Simulation summary

the reaction CH3C(CH2)CC(CH2)CH3* + O* → CH3C(CH)CC(CH2)CH3* + OH* on Ru(10-11) by harmonic transition-state theory on r2SCAN+rVV10//rev-vdW-DF2 (remark: the same calculation in rev-vdW-DF2 missed its lab check on barriers) => log10 of the forward rate constant in s⁻¹ (200 °C, per site at unit coverages) 1.2, log10 of the forward rate constant in s⁻¹ (300 °C, per site at unit coverages) 3.3, log10 of the forward rate constant in s⁻¹ (400 °C, per site at unit coverages) 4.8, log10 of the backward rate constant in s⁻¹ (300 °C, per site at unit coverages) 2.9